Simulation summary

According to r2SCAN, Ga2O8SbTa [Cmmm] (at p = 6 GPa) has a modulus of rigidity (Hill average) of 117.2 GPa, a Young's modulus (Voigt–Reuss–Hill average) of 304.6 GPa, a Poisson's ratio (Voigt–Reuss–Hill average) of 0.300, a polycrystalline P-wave velocity of 7.417 km/s and a shear sound speed (polycrystalline) of 3.965 km/s.
According to GFN1-xTB (tight binding), CdCu7 [Fm-3m] has a modulus of rigidity (Hill average) of 12.57 GPa, a Young's modulus (Voigt–Reuss–Hill average) of 35.53 GPa, a single-crystal elastic constant C11 of 77.39 GPa, a single-crystal elastic constant C12 of 64.01 GPa, a single-crystal elastic constant C44 of 19.14 GPa and a Poisson's ratio (Voigt–Reuss–Hill average) of 0.413.
According to PET-OMat-S+D3(BJ) (machine-learned potential), AuClS2 [C2221] has a modulus of rigidity (Hill average) of 8.15 GPa, a Young's modulus (Voigt–Reuss–Hill average) of 21.38 GPa and a Poisson's ratio (Voigt–Reuss–Hill average) of 0.312.
At the PET-OMAD-S (machine-learned potential) level, HfSbSc [P4/nmm] shows a modulus of rigidity (Hill average) of 29.22 GPa, a Young's modulus (Voigt–Reuss–Hill average) of 78.99 GPa, a single-crystal elastic constant C11 of 103.9 GPa, a single-crystal elastic constant C12 of 89.72 GPa, a single-crystal elastic constant C13 of 62.35 GPa and a single-crystal elastic constant C33 of 165.6 GPa.
According to PET-OMAD-S (machine-learned potential), Tl2SnSe3 [P-1] has a modulus of rigidity (Hill average) of 7.16 GPa, a Young's modulus (Voigt–Reuss–Hill average) of 19.06 GPa, a Poisson's ratio (Voigt–Reuss–Hill average) of 0.330, a polycrystalline P-wave velocity of 1.975 km/s, a shear sound speed (polycrystalline) of 0.995 km/s and a ΘD (elastic) of 107.8 K.
According to PET-OMat-S (machine-learned potential), Co2GeLaSb [P4/nmm] has a modulus of rigidity (Hill average) of 42.12 GPa, a Young's modulus (Voigt–Reuss–Hill average) of 111.4 GPa, a single-crystal elastic constant C11 of 167.9 GPa, a single-crystal elastic constant C12 of 57.57 GPa, a single-crystal elastic constant C13 of 85.33 GPa and a single-crystal elastic constant C33 of 151.6 GPa.
At the PET-OMat-S (machine-learned potential) level, Li2Na2O4Ta [C2/m] shows a modulus of rigidity (Hill average) of 52.75 GPa, a Young's modulus (Voigt–Reuss–Hill average) of 123.3 GPa, a Poisson's ratio (Voigt–Reuss–Hill average) of 0.168, a polycrystalline P-wave velocity of 5.311 km/s, a shear sound speed (polycrystalline) of 3.354 km/s and a ΘD (elastic) of 480.0 K.
According to SevenNet-l3i5 (machine-learned potential), Br2ClTl3 [P-3m1] has a modulus of rigidity (Hill average) of 5.67 GPa, a Young's modulus (Voigt–Reuss–Hill average) of 15.49 GPa, a single-crystal elastic constant C11 of 26.75 GPa, a single-crystal elastic constant C12 of 14.49 GPa, a single-crystal elastic constant C13 of 17.03 GPa and a single-crystal elastic constant C33 of 23.21 GPa.